* B6P [R-3m], at 5 GPa: PET-MAD-S 1.6 (machine-learned potential) volume 8.5 A^3/atom
* Ga2AlNP2 [No. 119], uniaxial strain ∥ [001]: -1.5%: PBEsol volume 16.9 A^3/atom